We ran HSE06 on PtNiF6 [Fm-3m] and found that its calculated band gap Eg is 3.82 eV. We ran HSE06 on C11H10N4O3 [P-1] and found that its calculated band gap Eg is 3.77 eV. We ran GW (G0W0 from r2SCAN) on InAlAs2 [R3m] and found that its calculated band gap Eg is 1.56 eV. When Na3CeI4Br2 [C2] is calculated with HSE06, the calculated band gap Eg is 4.28 eV. We ran HSE06 on CuC5NH5Cl3 [P-1] and found that its calculated band gap Eg is 2.71 eV. When VCeKS4 [P2_1/m] is calculated with HSE06, the calculated band gap Eg is 1.43 eV. We ran r²SCAN on AlMoZr [Amm2] and found that its calculated band gap Eg is 0.00 eV. We ran HSE06 on Zr2GeSi [Amm2] and found that its calculated band gap Eg is 0.00 eV. We ran HSE06 on C16H20N10O4S2Zn [P-1] and found that its calculated band gap Eg is 3.67 eV. When Al2Zn4Mg [I4/mmm] is calculated with r²SCAN, the calculated band gap Eg is 0.00 eV. When HgCaRb2Br6 [P2_1/c] is calculated with r2SCAN+rVV10, the calculated band gap Eg is 2.63 eV. When AgFeO3 [R-3] is calculated with HSE06, the calculated band gap Eg is 0.41 eV. We ran HSE06 on Ba4AgI2Br [P2/m] and found that its calculated band gap Eg is 0.00 eV. When Sn3Li4Se8 [R-3m] is calculated with HSE06, the calculated band gap Eg is 1.10 eV. When CuAg2NaCl5 [Cmc2_1] is calculated with r2SCAN+U+rVV10, the calculated band gap Eg is 0.00 eV. When Tl2NaPS4 [I-42m] is calculated with r2SCAN+rVV10, the calculated band gap Eg is 1.65 eV. We ran HSE06 on Rb2MnSiS4 [Fddd] and found that its calculated band gap Eg is 4.05 eV. We ran r2SCAN+rVV10 on C10H10Cl2N2 [C2/c] and found that its calculated band gap Eg is 2.10 eV. We ran HSE06 on VTeSe4 [P-1] and found that its calculated band gap Eg is 0.00 eV. When NbLi4CsO5 [P-1] is calculated with HSE06, the calculated band gap Eg is 5.26 eV. We ran HSE06 on Tl2PbBe2F8 [R-3m] and found that its calculated band gap Eg is 5.66 eV. When NbTiAlO6 [P4_2nm] is calculated with HSE06, the calculated band gap Eg is 3.48 eV. When Na4VO5H [Pnma] is calculated with HSE06, the calculated band gap Eg is 5.69 eV. We ran HSE06 on Na2Pb(OH)6 [R-3] and found that its calculated band gap Eg is 4.00 eV.